Computed values

We ran r2SCAN on an O atom (bonded to 2 Ga and 1 Zn; 2.65 Å from the defect) at an O vacancy (charge 0; the missing O was bonded to 2 In and 1 Ga; nearest metals Ga at 1.2 Å, In at 1.8 Å, In at 2.6 Å, Ga at 3.3 Å and Zn at 3.6 Å) in amorphous InGaZnO4 of low density (5.53 g/cm³) (remark: such values missed their lab check; a learned potential made the glass) and found that its C_Q(¹⁷O) is 5.11 MHz and its quadrupolar asymmetry parameter ηQ is 0.59.
We ran LAK on r2SCAN geometries on an O atom (bonded to 2 In and 1 Ga at 1.92 to 2.12 Å) in amorphous In-Ga-Zn-O (In:Ga:Zn = 2:2:1) (defect-free, quenched sample 4) (remark: such values missed their lab check; a learned potential made the glass) and found that its C_Q(¹⁷O) is 3.15 MHz.